According to DD-RSH-CAM+SOC, the scandium silver oxide ScAgO$_{2}$ (P3m1) has a calculated smallest direct gap of 4.223 eV.

At the HSE06+D3(BJ) level, Hf2PtS2Se4 (Cm) (+2% uniaxial strain along [001]) shows a calculated smallest direct gap of 1.664 eV.